{"formula": "Ag5BiCl12", "sg": "P-1", "xc": "r2SCAN+rVV10", "centroid of the occupied Cl 3p PDOS (E_VBM = 0) [eV]": -2.62}
{"formula": "TlMnAsI6", "sg": "P312", "xc": "r2SCAN+U+rVV10", "centroid of the occupied As 4s PDOS (E_VBM = 0) [eV]": -10.33, "occupation n_4p per As atom": 2.7, "occupation n_5p per I atom": 5.3, "centroid of the occupied I 5p PDOS (E_VBM = 0) [eV]": -1.83}
{"formula": "RbBiMnTe3", "sg": "P2_1/m", "xc": "r2SCAN+rVV10", "centroid of the occupied Mn 3d PDOS (E_VBM = 0) [eV]": -2.84, "occupation n_5s per Te atom": 1.8, "centroid of the occupied Te 5s PDOS (E_VBM = 0) [eV]": -10.26, "occupation n_5p per Te atom": 4.7, "centroid of the occupied Te 5p PDOS (E_VBM = 0) [eV]": -1.71}
{"formula": "Rb3CeSc2Te6", "sg": "C2/m", "xc": "r2SCAN+rVV10", "centroid of the occupied Sc 3d PDOS (E_VBM = 0) [eV]": -2.41, "occupation n_5s per Te atom": 1.8, "centroid of the occupied Te 5s PDOS (E_VBM = 0) [eV]": -10.71, "occupation n_5p per Te atom": 4.8, "centroid of the occupied Te 5p PDOS (E_VBM = 0) [eV]": -2.33}
{"formula": "Rb2Cu2NpTe4", "sg": "C2/m", "xc": "r2SCAN+rVV10", "centroid of the occupied Np 5f PDOS (E_VBM = 0) [eV]": -1.25, "occupation n_5s per Te atom": 1.7, "centroid of the occupied Te 5s PDOS (E_VBM = 0) [eV]": -10.94, "occupation n_5p per Te atom": 4.7, "centroid of the occupied Te 5p PDOS (E_VBM = 0) [eV]": -2.54}
{"formula": "Pb2SCl2", "sg": "P-3m1", "xc": "r2SCAN+rVV10", "centroid of the occupied Cl 3p PDOS (E_VBM = 0) [eV]": -2.60}
{"formula": "CsRbSiTe3", "sg": "C2/m", "xc": "r2SCAN+rVV10", "centroid of the occupied Te 5s PDOS (E_VBM = 0) [eV]": -10.11, "occupation n_5p per Te atom": 4.7, "centroid of the occupied Te 5p PDOS (E_VBM = 0) [eV]": -1.44}
{"formula": "KLiSnSe2", "sg": "C2/m", "xc": "r2SCAN+rVV10", "centroid of the occupied Se 4p PDOS (E_VBM = 0) [eV]": -1.92}
{"formula": "RbPbInTe3", "sg": "Cmcm", "xc": "r2SCAN+rVV10", "centroid of the occupied In 5s PDOS (E_VBM = 0) [eV]": -6.02, "occupation n_5p per In atom": 1.8, "occupation n_5s per Te atom": 1.8, "centroid of the occupied Te 5s PDOS (E_VBM = 0) [eV]": -10.57, "occupation n_5p per Te atom": 4.5, "centroid of the occupied Te 5p PDOS (E_VBM = 0) [eV]": -1.92}
{"formula": "CsKUSe4", "sg": "Cmcm", "xc": "r2SCAN+rVV10", "centroid of the occupied U 5f PDOS (E_VBM = 0) [eV]": -1.40, "occupation n_4p per Se atom": 4.5, "centroid of the occupied Se 4p PDOS (E_VBM = 0) [eV]": -1.87}
{"formula": "CsPbHgBr5", "sg": "C2/c", "xc": "r2SCAN+rVV10", "centroid of the occupied Hg 5d PDOS (E_VBM = 0) [eV]": -5.99, "occupation n_4p per Br atom": 5.5, "centroid of the occupied Br 4p PDOS (E_VBM = 0) [eV]": -1.66}
{"formula": "VSb2Se4", "sg": "C2/m", "xc": "r2SCAN+rVV10", "centroid of the occupied Se 4p PDOS (E_VBM = 0) [eV]": -3.64}